{"compound": "Al7N2As5", "space_group": "Cm", "system": "Cd on the Al site (Cd_Al) (site 4 of 4), 1 in 14", "method": "hybrid DFT (HSE06)", "remark": "doubtful: it includes the strain energy of another functional's geometry", "substitutional energy [eV]": 1.9}
{"compound": "YbAgBi", "space_group": "P63mc", "system": "Pb on the Bi site (Pb_Bi), 1 in 12", "method": "MACE-MPA-0 (machine-learned potential)", "substitutional energy [eV]": 0.6}
{"compound": "Ba3As", "space_group": "R-3m", "system": "(11-20) surface, 9.2 Å film", "method": "HSE12s", "density of states N(E) averaged over approximately E_F ± 0.2 eV [states/eV per atom]": 0.905}
{"compound": "CdHg3SeTe3", "space_group": "Amm2", "system": "neutral Se-site vacancy (V_Se), 32-atom cell, from the pure elements", "method": "hybrid DFT (HSE06)", "remark": "doubtful: it includes the strain energy of another functional's geometry", "formation enthalpy [eV]": 2.3}
{"compound": "CrB-type manganese monoboride", "system": "C on the B site (C_B), 25% C", "method": "HSEsol", "density of states N(E) averaged over approximately E_F ± 0.4 eV [states/eV per atom]": 0.256, "spin polarization P close to the Fermi level [%]": -18.77, "total magnetic moment per cell [Bohr magnetons]": 11.71, "highest spin magnetic moment among all atomic sites [Bohr magnetons]": 3.221}
{"compound": "Ir3RhIn4(100)", "space_group": "I4/mmm", "system": "9.1 Å film", "method": "DFT (PBEsol)", "density of states N(E) averaged over approximately E_F ± 0.2 eV [states/eV per atom]": 0.516}
{"compound": "Ca3Nb3Ir6Al2Zn", "space_group": "F222", "method": "DFT (LDA)", "remark": "doubtful: it includes the strain energy of another functional's geometry", "ΔH_mix relative to CaNbIr2Al (I-4m2) and CaNbIr2Zn (I-4m2) [meV/atom]": -4.712}
{"compound": "Mo2CSi(11-20)", "space_group": "P-6m2", "system": "4.4 Å film", "method": "HISS", "remark": "doubtful: it includes the strain energy of another functional's geometry", "γ_surf [J/m^2]": 2.7}
{"compound": "TlAlMo2O8 (thallium aluminum molybdate)", "space_group": "P-3m1", "method": "hybrid DFT (HSE06)", "remark": "doubtful: it includes the strain energy of another functional's geometry", "formation energy [eV/atom]": -2.1}
{"compound": "Cd7Se6Te", "space_group": "R3m", "system": "neutral interstitial Cd (Cd_i), 42-atom cell, from the pure elements", "method": "PBEsol+D3(BJ)", "remark": "doubtful: it includes the strain energy of another functional's geometry", "formation enthalpy [eV]": 1.4}
{"compound": "Sr3Nb4O12", "space_group": "Im-3", "system": "neutral Sr-site vacancy (V_Sr), 38-atom cell", "method": "HSEsol", "density of states N(E) averaged over approximately E_F ± 0.4 eV [states/eV per atom]": 0.137}
{"compound": "ordered InSe0.5S0.5(110)", "space_group": "Pmn21", "system": "3.8 Å film", "method": "DFT (PBEsol)", "γ_surf [J/m^2]": 0.2}
{"compound": "Cd5Zn2S6Se", "space_group": "R3m", "system": "neutral Zn vacancy (next to 1 S and 3 Se), 42-atom cell, from the pure elements", "method": "DFT (PBEsol)", "remark": "doubtful", "formation enthalpy [eV]": 3.6}
{"compound": "TiCoSi", "space_group": "P-62m", "system": "Au on the Si site (Au_Si) (next to 6 Co and 3 Ti), 16.7% Au", "method": "DFT (PBEsol)", "remark": "doubtful: the average over energy may be far from the value at the Fermi level itself, and can even change the other way", "density of states N(E) averaged over approximately E_F ± 0.4 eV [states/eV per atom]": 0.766}
{"compound": "La5Y3S8", "space_group": "R-3m", "system": "Sr on the La site (Sr_La) (site 1 of 3), 1 in 10", "method": "vdW-DF3-opt2", "substitutional energy [eV]": 0.2}
{"compound": "SrScP", "space_group": "P4/nmm", "method": "DFT (PBEsol)", "density of states N(E) averaged over approximately E_F ± 0.4 eV [states/eV per atom]": 0.892}
{"compound": "NaCdPS4(100)", "space_group": "I-4", "system": "9.6 Å film", "method": "DFT (LDA)", "remark": "doubtful: it includes the strain energy of another functional's geometry", "γ_surf [J/m^2]": 0.3}
{"compound": "scheelite zirconium orthogermanate", "system": "W on the Zr site (W_Zr), 1 in 4", "method": "DFT (PBEsol)", "remark": "doubtful: the run may have ended in a false, metastable or unconverged electronic or spin state", "total magnetic moment per cell [Bohr magnetons]": 2, "highest spin magnetic moment among all atomic sites [Bohr magnetons]": 1.109}
{"compound": "ordered GaP0.75Sb0.25", "space_group": "P1", "system": "Te on the Sb site (Te_Sb), 1 in 4", "method": "hybrid DFT (HSE06)", "theoretical max. energy gap near E_F [eV]": 1.165, "theoretical highest occupied to lowest unoccupied eigenvalue gap [eV]": 0.000}
{"compound": "VPt2S3Se3", "space_group": "Cm", "method": "r2SCAN+D3(BJ)", "lattice parameter a [angstrom]": 12.92, "lattice parameter b [angstrom]": 3.567, "lattice parameter c [angstrom]": 7.959, "mass per unit volume [g/cm^3]": 7.224, "mean nearest-neighbour distance [angstrom]": 2.387, "angle between the a and c axes of the conventional cell [deg]": 103.9}
{"compound": "Sc6Sn2N(111)", "space_group": "Fm-3m", "system": "15.4 Å film", "method": "HSE12", "work function Φ [eV]": 3.9}
{"compound": "CsScCdCl6", "space_group": "P312", "method": "DFT (PBEsol)", "elastic stiffness coefficient c33 [GPa]": 16.96, "elastic stiffness coefficient c44 [GPa]": 6.07, "ν (Hill average)": 0.338, "longitudinal acoustic velocity (polycrystalline average) [km/s]": 2.912, "transverse acoustic velocity v_T in polycrystalline form [km/s]": 1.442, "Debye temperature (elastic) [K]": 150.9}
{"compound": "alpha-quartz germanium oxide", "system": "Li on the Ge site (Li_Ge), 1 in 9", "method": "hybrid DFT (HSE06)", "substitutional energy [eV]": 7.1}
{"compound": "Ta2W3Mo4(11-20)", "space_group": "P-3m1", "system": "4.5 Å film", "method": "r2SCAN+SOC", "density of states N(E) averaged over approximately E_F ± 0.2 eV [states/eV per atom]": 0.801}
{"compound": "BiS2 (bismuth disulfide)", "space_group": "C2/m", "system": "I on the S site (I_S) (site 4 of 4), 1 in 24", "method": "DFT (LDA)", "total magnetic moment per cell [Bohr magnetons]": 0.998, "highest spin magnetic moment among all atomic sites [Bohr magnetons]": 0.307}
{"compound": "tetragonal Zr2Cu(110)", "system": "11.3 Å film", "method": "PET-MAD-S 1.6 (machine-learned potential)", "γ_surf [J/m^2]": 1.9}
{"compound": "wolframite-type magnesium tungsten oxide", "space_group": "P2/c", "system": "Hf on the W site (Hf_W), 1 in 8", "method": "RS-DDH", "theoretical max. energy gap near E_F [eV]": 2.627, "theoretical highest occupied to lowest unoccupied eigenvalue gap [eV]": 2.531, "total magnetic moment per cell [Bohr magnetons]": 2, "highest spin magnetic moment among all atomic sites [Bohr magnetons]": 0.798, "measured": "undoped MgWO4 (wolframite, P2/c): band gap 4.06 eV (direct, optical absorption)"}
{"compound": "Mg5S4Se", "space_group": "I4/mmm", "method": "DFT (LDA)", "remark": "without LO-TO splitting", "highest Γ-point phonon frequency [cm⁻¹]": 353}
{"compound": "K2HfTaO6", "space_group": "Fm-3m", "system": "neutral N interstitial (N_i), 40-atom cell, from the pure elements", "method": "rev-vdW-DF2", "remark": "doubtful: it includes the strain energy of another functional's geometry", "formation enthalpy [eV]": 1.6}
{"compound": "Na2ScO6I", "space_group": "R-3", "system": "(11-20) surface, 8.2 Å film", "method": "HISS", "E_vac − E_CBM [eV]": 4.9}
{"compound": "RbCd4P2As", "space_group": "R-3m", "method": "WC", "formation energy [eV/atom]": -0.2}
{"compound": "In2B2PAs3", "space_group": "Cm", "system": "neutral As vacancy (next to 2 B), 32-atom cell", "method": "DFT (r2SCAN)", "max. displacement of host atoms [angstrom]": 0.484}